First-principles data

Calculations on P at the N position adjacent to interstitial Be (P_N–Be_i) in wurtzite GaN (charge +1, spin 1/2, about Cs symmetry, nucleus: Ga with 4 N at 1.94 to 2.09 Å and 1 Be at 2.40 Å, 2.4 Å from the atom with the most spin, mean of 2 alike) with DD-PBE0 on HSE06 geometries (remark: this charge is never the stable one; the isotropic part lacks core polarization) yield an isotropic ⁶⁹Ga hyperfine coupling a of 22.9 MHz and an axial ⁶⁹Ga hyperfine coupling b (A∥ = a + 2b) of 16.5 MHz.